We ran DFT (PBEsol) on a single S atom adsorbed on the pristine β-Si3N4(0001) surface (remark: not checked against measurements; the adatom is metastable, as it's lower once it enters or rearranges the surface; the surface is metastable, as it has a lower form) and found that its adsorption energy relative to the free atom (negative = bound) is -4.149 eV.
When a single F adatom on the Mo(100) surface is calculated with r2SCAN+rVV10 (remark: not checked against measurements; the slab's magnetism may be an artefact), the adsorption energy relative to the free atom (negative = bound) is -5.530 eV.
We ran r2SCAN+rVV10 on an isolated Pt adatom on Al(111) under 3% biaxial compressive strain (remark: this method missed its lab check on metal adatoms) and found that its adsorption energy relative to the free atom (negative = bound) is -6.192 eV.
We ran RPBE on a single Ti adatom on Ag(111) under 1.5% of biaxial tension (remark: the same calculation in r2SCAN+rVV10 missed its lab check on metal adatoms) and found that its adsorption energy relative to the free atom (negative = bound) is -2.163 eV.
We ran RPBE on a single Mn adatom on Cu(111) under 1.5% of biaxial compression (remark: the same calculation in r2SCAN+rVV10 missed its lab check on metal adatoms) and found that its adsorption energy relative to the free atom (negative = bound) is -1.970 eV.
We ran r2SCAN+rVV10 on a single Ta adatom on Rh(110) (remark: this method missed its lab check on metal adatoms; the adatom is metastable, as it's lower once it enters or rearranges the surface; the slab's magnetism may be an artefact) and found that its adsorption energy relative to the free atom (negative = bound) is -8.755 eV.
When a single Cr adatom on Ta(100) is calculated with RPBE (remark: the same calculation in r2SCAN+rVV10 missed its lab check on metal adatoms; functionals disagree on its spin), the adsorption energy relative to the free atom (negative = bound) is -2.935 eV.